DFT results

amorphous multicomponent oxide with In, Ga and Zn cations in a mole ratio of 2:1:1, Zn atom (bonded to 4 O; 3.98 Å from the defect) at an O vacancy (charge 0; the missing O was bonded to 2 Ga and 1 Zn; nearest metals Ga at 1.4 Å, Ga at 1.5 Å, Zn at 2.1 Å, Ga at 2.8 Å and Ga at 3.7 Å)
functional: LAK on r²SCAN geometries
remark: such values missed their lab check; a learned potential made the glass
quadrupole coupling C_Q of ⁶⁷Zn: 29.6 MHz

amorphous In-Ga-Zn oxide (In:Ga:Zn = 2:3:1), O atom (bonded to 3 Ga; 3.09 Å from the defect) at interstitial H (charge -1; as H on metal; nearest metals Ga at 1.8 Å, In at 2.0 Å, Ga at 2.8 Å, Ga at 3.0 Å and Ga at 3.2 Å)
functional: LAK on r²SCAN geometries
remark: such values missed their lab check; a learned potential made the glass; usually not the lowest form at this charge
quadrupole coupling C_Q of ¹⁷O: 5.11 MHz